Computed values

gas-phase H2 activation by RhCl(CO) through oxidative addition to yield RhH2Cl(CO) by PBE0-D3(BJ)//ωB97X-D3(BJ) (remark: the same calculation in ωB97M-V missed its lab check on activation energies) → activation enthalpy at 298 K (from separated reactants, triplet path) 107.0 kJ/mol
gas-phase reaction Ti(iBu)(NMe2)3 → TiH(NMe2)3 + Me2C=CH2 by r²SCAN-D4//PBE0-D3(BJ) (remark: not checked against measurements) → activation enthalpy at 298 K (one step) 131.4 kJ/mol
gas-phase reaction Te(NEtMe)2 + H2O → Te(NEtMe)(OH) + HNEtMe by PBE0-D3(BJ) (remark: not checked against measurements; the barrier from the reactants' complex may be much higher) → activation enthalpy at 298 K (one step, from separated reactants) 25.0 kJ/mol, activation entropy at 298 K and 1 bar (one step, from separated reactants) -153 J/(mol K)
gas-phase reaction InEt2(hmds) + H2O → InEt2(OH) + SiMe3(NHSiMe3), hmds: bis(trimethylsilyl)amido by PBE0-D3(BJ) (remark: not checked against measurements; the saddle lies below the separated products; the reactants first form a complex; the barrier from the reactants' complex may be much higher) → activation enthalpy at 298 K (one step, from separated reactants) -28.3 kJ/mol, activation entropy at 298 K and 1 bar (one step, from separated reactants) -167 J/(mol K)
the gas-phase reaction TeHMe → Te + CH4 by CCSD(T)//PBE0-D3(BJ) (remark: not checked against measurements; the products need a change of spin) → activation enthalpy at 298 K (one step) 167.7 kJ/mol
gas-phase reaction Ru(C2H5)Cp(CO) + B(OH)(OSiH3)2 → RuH(OB(OSiH3)2)(C2H5)Cp(CO), second reactant: a molecular model of boron's hydroxyl; surface modeled: silica by PBE0-D3(BJ)//ωB97X-D3(BJ) (remark: not checked against measurements) → activation enthalpy at 298 K (from separated reactants, singlet path) 81.0 kJ/mol
the gas-phase reaction AsH2(OiPr) → AsH + iPrOH by r²SCAN-D4//PBE0-D3(BJ) (remark: not checked against measurements; the products need a change of spin) → activation enthalpy at 298 K (one step) 194.4 kJ/mol
gas-phase reaction HfCpCl3 + SiH3OH → Hf(OSiH3)Cl3 + CpH, second reactant: a molecular model of a lone silanol, in its smallest model; surface modeled: silica by ωB97M-V//ωB97X-D3(BJ) (remark: not checked against measurements) → activation enthalpy at 298 K (from separated reactants, singlet path) 66.8 kJ/mol
gas-phase reaction IrCp(C2H4)2 + NH3 → Ir(NH2)(C2H4)2 + CpH by PBE0-D3(BJ) (remark: not checked against measurements; the saddle lies below the separated products; the barrier from the reactants' complex may be much higher) → activation enthalpy at 298 K (one step, from separated reactants) 143.2 kJ/mol, activation entropy at 298 K and 1 bar (one step, from separated reactants) -169 J/(mol K)
gas-phase reaction Mo(NEtMe)5 → MoH(NEtMe)4 + MeN=CHMe by PBE0-D3(BJ) (remark: not checked against measurements) → activation enthalpy at 298 K (one step) 127.5 kJ/mol, activation entropy at 298 K and 1 bar (one step) -20 J/(mol K)
gas-phase reaction Zr(CH3O)(MeCp)2(CH3) → Zr(HCHO)(MeCp)2 + CH4 by PBE0-D3(BJ) (remark: the same calculation in ωB97M-V missed its lab check on main-group barriers) → activation enthalpy at 298 K (one step) 126.2 kJ/mol, activation entropy at 298 K and 1 bar (one step) -30 J/(mol K)
the gas-phase reaction Si(CH3)3(N(CH3)2) + Si(NH2)(OSiH3)3 → Si(CH3)3(NH2) + Si(OSiH3)3(N(CH3)2), second reactant: a molecular model of an amino group on oxide; surface modeled: silicon oxynitride by PBE0-D3(BJ)//ωB97X-D3(BJ) (remark: not checked against measurements; part of the path wasn't followed, so the barrier may be higher) → activation enthalpy at 298 K (from separated reactants, singlet path) 74.6 kJ/mol
protolytic elimination of CH3CHCH2 from Rh(CH2CHCH2)3 + N2H4 to form Rh(CH2CHCH2)2(NH2NH) in the gas phase by PBE0-D3(BJ)//ωB97X-D3(BJ) (remark: the same calculation in ωB97M-V missed its lab check on activation energies) → activation enthalpy at 298 K (from separated reactants, singlet path) 52.2 kJ/mol
gas-phase reaction P(vinyl)3 → PH(vinyl)2 + C2H2 by ωB97M-V//PBE0-D3(BJ) (remark: not checked against measurements) → activation enthalpy at 298 K (one step) 292.9 kJ/mol, Gibbs energy of activation at 298 K and 1 bar (one step) 294 kJ/mol, Gibbs energy of activation at 500 K and 1 bar (one step) 295 kJ/mol, Gibbs energy of activation at 700 K and 1 bar (one step) 296 kJ/mol
gas-phase reaction Ru(EtCp)2 + H2O → Ru(EtCp)(OH) + EtCpH by r²SCAN-D4//PBE0-D3(BJ) (remark: not checked against measurements; the saddle lies below the separated products; the barrier from the reactants' complex may be much higher) → activation enthalpy at 298 K (one step, from separated reactants) 167.2 kJ/mol
gas-phase reaction CH2CCHC(CH2)OH → CH2CCHCCH + H2O by ωB97M-V//PBE0-D3(BJ) (remark: this method missed its lab check on main-group barriers) → activation enthalpy at 298 K (one step) 294.0 kJ/mol
gas-phase reaction PH2(iBu) → PH + isobutane by PBE0-D3(BJ) (remark: not checked against measurements; the products need a change of spin) → activation enthalpy at 298 K (one step) 256.7 kJ/mol, activation entropy at 298 K and 1 bar (one step) 8 J/(mol K)
gas-phase reaction TaCl4(OEt) → TaHCl4 + MeCHO by PBE0-D3(BJ) (remark: not checked against measurements; the saddle lies below the separated products) → activation enthalpy at 298 K (one step) 184.4 kJ/mol, activation entropy at 298 K and 1 bar (one step) -8 J/(mol K)
gas-phase abstraction Cu(acac)2 + CH3 → Cu(CH3C(O)CHC(CH2)O)(acac) + CH4, acac: acetylacetonate by PW6B95-D3(BJ)//ωB97X-D3(BJ) (remark: the same calculation in ωB97M-V missed its lab check on activation energies) → activation enthalpy at 298 K (from separated reactants, triplet path) 28.5 kJ/mol
gas-phase reaction Al(tBu)3 + NH3 → Al(tBu)2(NH2) + isobutane by ωB97M(2)//PBE0-D3(BJ) (remark: not checked against measurements; the barrier from the reactants' complex may be much higher) → activation enthalpy at 298 K (one step, from separated reactants) 11.0 kJ/mol
gas-phase reaction Ru(Me-amd)3 + H2O → Ru(OH)(Me-amd)2 + HMe-amd, Me-amd: N,N'-dimethylacetamidinato by ωB97M(2)//PBE0-D3(BJ) (remark: not checked against measurements; the saddle lies below the separated products; the barrier from the reactants' complex may be much higher) → activation enthalpy at 298 K (one step, from separated reactants) 25.9 kJ/mol
protolytic elimination of H2 from AlH(CH3)2 + N2H4 to form Al(NH2NH)(CH3)2 in the gas phase by ωB97M-V//ωB97X-D3(BJ) (remark: this method missed its lab check on activation energies) → activation enthalpy at 298 K (from separated reactants, singlet path) 1.8 kJ/mol
the gas-phase reaction ZnMe2 + HF → ZnMeF + CH4 by ωB97M-V//PBE0-D3(BJ) (remark: not checked against measurements; the barrier from the reactants' complex may be much higher) → activation enthalpy at 298 K (one step, from separated reactants) 35.5 kJ/mol, Gibbs energy of activation at 298 K and 1 bar (one step, from separated reactants) 71 kJ/mol, Gibbs energy of activation at 500 K and 1 bar (one step, from separated reactants) 97 kJ/mol, Gibbs energy of activation at 700 K and 1 bar (one step, from separated reactants) 122 kJ/mol
vapor-phase ligand metathesis of SiF4 with SiH3N(CH3)2 giving SiF3N(CH3)2 and SiH3F by PBE0-D3(BJ)//ωB97X-D3(BJ) (remark: not checked against measurements) → activation enthalpy at 298 K (from separated reactants, singlet path) 36.8 kJ/mol